transition-state theory on HSE06-D3(BJ)//r2SCAN+rVV10 with a ωB97M-V cluster correction gives the etch step (*O)3Si(OH) + H2O(g) → (*O)2Si(OH)2 + *OH (H2O breaking the Si-O back bond) on (10-10) face of α-quartz SiO2 carrying 7.6 vicinal silanol groups per nm² (1.31 nm² cell) (remark: r2SCAN+rVV10 missed its lab check on barriers) a log base 10 of the number of barrier crossings per second per open site from the gas at 25 °C and 1 Torr of -24.0, a log base 10 of the number of barrier crossings per second per open site from the gas at 250 °C and 1 Torr of -13.0, a log base 10 of the number of barrier crossings per second per open site from the gas at 600 °C and 1 Torr of -6.9, a log10 of the forward rate constant (s⁻¹) at 25 °C, starting from the adsorbed reactant of -22.5, a log10 of the forward rate constant (s⁻¹) at 250 °C, starting from the adsorbed reactant of -7.6 and a log10 of the forward rate constant (s⁻¹) at 600 °C, starting from the adsorbed reactant of 0.4.